{"formula": "Sn for Si in the film (site 10, with 4 Ti and 3 Si as neighbours) at a contact of amorphous Ti0.50Si0.50 on Si, wide sample 10", "xc": "r2SCAN (our DFT code, unrelaxed, spin orbit: False)", "segregation energy with respect to a bulk site [eV]": -0.68, "electron SBH shift [eV]": -0.004}
{"formula": "sample 1 of the Si/amorphous Ti0.62Si0.38 junction with Si replaced by As at site 9 of the film (neighbour shell of 7 Ti and 1 Si)", "xc": "HSE06 + spin-orbit coupling", "segregation energy with respect to a bulk site [eV]": -1.11, "electron SBH shift [eV]": -0.08}
{"formula": "sample 3 of the Ge/amorphous Ni0.50Ge0.50 junction with Ge replaced by Se at site 2 of the film (neighbour shell of 2 Ni and 3 Ge)", "xc": "r2SCAN (our DFT code, on VASP's structure, cutoff ev: 520)", "segregation energy with respect to a bulk site [eV]": -1.59, "electron SBH shift [eV]": -0.131}
{"formula": "Ga for Si in the film (site 5, with 6 Ti and 3 Si as neighbours) at a contact of amorphous Ti0.50Si0.50 on Si, sample 2", "xc": "r2SCAN (VASP, unrelaxed, k points: 4)", "segregation energy with respect to a bulk site [eV]": -0.33, "electron SBH shift [eV]": 0.014}